Calculated properties

r²SCAN+rVV10 predicts that the (0001) surface of LiPd2ScTe2 (R-3m) has an ionization potential (IP) of 2.94 eV.
r2SCAN gives AgBiMnTeO6(1 0 -2) (P2_1, #4) an ionization potential (IP) of 4.69 eV.
r²SCAN+rVV10 predicts that FeZr6Br12(10-11) (R-3, #148) has an ionization potential (IP) of 3.87 eV.
r²SCAN+U gives MgMnHfO4(1 1 0) (P4_122, #91) an ionization potential (IP) of 4.77 eV.